r2SCAN meta-GGA gives vacancy-trapped argon in W (space group Im$\bar{3}$m) (vacancies in equilibrium, under 1 bar of Ar, if no compound forms) (remark: not checked against measurements) a common logarithm of the equilibrium Ar-to-host atom ratio in solid solution at 100 °C of -142.1, a common logarithm of the equilibrium Ar-to-host atom ratio in solid solution at 400 °C of -81.5 and a common logarithm of the equilibrium Ar-to-host atom ratio in solid solution at 800 °C of -53.4. PBEsol on rescaled r2SCAN geometries predicts that the point defect Ar$_{i}$ in Ti (space group P6$_{3}$/mmc) (under 1 bar of Ar, if no compound forms) (remark: not checked against measurements) has a common logarithm of the equilibrium Ar-to-host atom ratio in solid solution at 100 °C of -84.6, a common logarithm of the equilibrium Ar-to-host atom ratio in solid solution at 400 °C of -50.0 and a common logarithm of the equilibrium Ar-to-host atom ratio in solid solution at 800 °C of -33.9.